Simulation summary

With DD-RSH-CAM, we obtain for a ruthenium interstitial in cubic cadmium sulfide [F4̄3m] a nearest-neighbour Ru–S distance, charge state +3 of 2.40 Å, a nearest-neighbour Ru–S distance, charge state +2 of 2.41 Å and a nearest-neighbour Ru–S distance, charge state +1 of 2.56 Å.